Calculated properties

compound, space group, method, elastic constant C44 [GPa], Poisson's ratio ν_H in the Hill approximation, polycrystalline longitudinal sound velocity [km s⁻¹], polycrystalline shear wave velocity [km s⁻¹], θ_D from elastic constants [K]
CuAl₂AsTe₂, I-4m2, PET-OMat-S (machine-learned potential), 36.56, 0.287, 4.467, 2.443, 272.4